formula, space group, system, functional, result
cubic magnesium dioxide, -, -, PBE, volume 9.9 Å³ per atom
orthorhombic Al3Ag, "Cmmm, #65", -, PBEsol, density of states within about 0.2 eV of the Fermi level 0.346 states/eV per atom; mean Fermi velocity 10.38 10⁵ m/s
AuCuSb, Pmm2, -1% biaxial strain in the (001) plane, PBEsol, lattice constant a 4.011 Å; lattice constant b 4.168 Å; lattice constant c 6.535 Å; density 11.62 g/cm³; mean distance to the nearest neighbour 2.677 Å; shortest distance from Au to its first shell of neighbours 2.626 Å
monoclinic InAuCl4, "C2/m, #12", -, rVV10, calculated smallest direct gap 0.783 eV